Simulation summary

compound & symmetry & functional & formation energy [eV/atom] \\
\hline
B8O & Cm & r²SCAN+rVV10 & -0.57 \\
ScPd3Zn2 & Cmmm & r2SCAN meta-GGA & -0.72 \\